First-principles data

| Formula | System | Theory | Remark | Mean adsorption energy per adsorbed N atom with respect to gaseous NH₃ minus 3/2 H₂, negative = exothermic [eV] |
|---|---|---|---|---|
| atomic N adlayer on the Si/Ti-terminated TiSi(210) surface | axes b < c < a, 10.3 N atoms/nm² | BEEF-vdW on rescaled rev-vdW-DF2 geometries | the same calculation in rev-vdW-DF2 missed its lab check on pure metals; the layer reconstructs the surface, and other reconstructions may be lower; metastable, as a structure with one of the layer's atoms under the surface lies lower | -0.06 |
| N-adlayer-covered stepped Ir(211) | N areal density 9.6 atoms nm⁻² | BEEF-vdW on rescaled rev-vdW-DF2 geometries | the same calculation in rev-vdW-DF2 missed its lab check on pure metals; metastable, as a structure with two adatoms bonded lies lower | 1.17 |
| N/Rh(100) adlayer | N areal density 5.2 atoms nm⁻² | RPBE on rescaled rev-vdW-DF2 geometries | the same calculation in rev-vdW-DF2 missed its lab check on pure metals | 0.76 |
| N/Ru(10-10) adlayer | N areal density 10.1 atoms nm⁻² | RPBE on rescaled rev-vdW-DF2 geometries | the same calculation in rev-vdW-DF2 missed its lab check on pure metals; metastable, as a structure with two adatoms bonded lies lower | 0.83 |